Computed values

compound  symmetry  system  method  remark  result
hydroxylated monoclinic ZrO2(-111), with 4.5 bridging OH per nm²  -  band of the bend of OH bonded to two Zr (the higher in wavenumber of 2 such; 6 modes per cell), 1.3 nm² cell  PBEsol  such values missed their lab check in r2SCAN+rVV10  intensity-weighted average harmonic wavenumber 762 cm^-1
4H-silicon carbide  P63mc  F in an interstitial position paired with O in an interstitial position, 4H polytype, charge 0, spin 1/2, about Cs symmetry, nucleus: C with 1 O at 1.40 Å and 3 Si at 1.84 to 2.22 Å, with the most spin  HSE06  this charge is never the stable one  ¹³C isotropic hyperfine parameter a_iso 110 MHz; axial component b of the carbon-13 hyperfine tensor (A∥ = a + 2b) 65.3 MHz; Voronoi spin population of the atom 0.623 electrons; integrated s spin density inside the atomic PAW sphere 0.027 electrons; PAW-sphere p spin population of the atom 0.351 electrons
CH2NH adsorbed on Ni-terminated δ-Ni2Si(100) (axes b < a < c)  -  -  optB88-vdW//rev-vdW-DF2  the same calculation in rev-vdW-DF2 missed its lab check on binding energies  adsorption Gibbs free energy ΔG_ads(T, p) at T = 200 °C and p = 10 Pa, harmonic approximation -0.14 eV; adsorption Gibbs free energy ΔG_ads(T, p) at T = 300 °C and p = 10 Pa, harmonic approximation 0.13 eV; adsorption Gibbs free energy ΔG_ads(T, p) at T = 400 °C and p = 10 Pa, harmonic approximation 0.39 eV
the gas-phase dissociation GeH3(tBu) → GeH2(tBu) + H  -  -  ωB97M-V//ωB97X-D3(BJ)  not checked against measurements  0 K bond dissociation energy 3.56 eV
amorphous indium gallium zinc oxide with an atomic ratio of In:Ga:Zn = 2:2:1  -  O atom (bonded to 1 In and 2 Ga at 1.85 to 2.08 Å), defect-free, melt-quenched sample 4  r²SCAN  such values missed their lab check; a learned potential made the glass  C_Q(¹⁷O) 2.73 MHz; EFG tensor asymmetry 0.63
gas-phase reaction ZrF3Cl → ZrF2Cl + F  -  -  PBE0-D3(BJ)  not checked against measurements  BDE_298 631.2 kJ/mol; ΔS(298 K, 1 bar) for the reaction 145 J/(mol K)
formation of Ta(NH)Cl* and HCl* from Ta(NH)Cl2* and H* on the nitrogen-terminated (10-11) facet of ε-TaN  -  -  harmonic transition-state theory on rev-vdW-DF2  this method missed its lab check on barriers; a lower path, on which other bonds change too, may exist; the barrier may be far too high, as the path may not begin at the reactant's lowest pose; the saddle is mainly another motion than the bond's breaking; a reactant or product has no intact minimum  log10 of the forward rate constant in s⁻¹ at 200 °C, per site at unit coverages -24.7; log10 of the forward rate constant in s⁻¹ at 300 °C, per site at unit coverages -17.8; log10 of the forward rate constant in s⁻¹ at 400 °C, per site at unit coverages -13.0
gaseous AlMe2(OMe)  -  name: methoxodimethylaluminium  binary-encounter-Bethe (BEB) theory on Hartree-Fock orbitals with an ωB97M-V threshold  not checked against measurements  Maxwellian-averaged ionization rate coefficient at an electron temperature of 2 eV 2.4e-16 m³/s; Maxwellian-averaged ionization rate coefficient at an electron temperature of 3 eV 2.2e-15 m³/s; Maxwellian-averaged ionization rate coefficient at an electron temperature of 5 eV 1.5e-14 m³/s; Maxwellian-averaged ionization rate coefficient at an electron temperature of 10 eV 8.6e-14 m³/s